Computed values

Calculations on hexagonal erbium disilicide (-1% [0001] uniaxial strain) with PBEsol yield a net magnetization of 0.8 Bohr magnetons per atom.
With PBE+U, we obtain for CdMnSiO5 (C2/c, No. 15) a net magnetization of 0.4 Bohr magnetons per atom.
With PBE, we obtain for a two-dimensional structure of CrFeBr6 (under an in-plane biaxial strain of +0.8%) (remark: not the ground state) a net magnetization of 1.0 Bohr magnetons per atom.
Calculations on La2NiSnO6 (P21/c, No. 14) (ferromagnetic configuration) with vdW-DF-C09 yield a net magnetization of 0.2 Bohr magnetons per atom.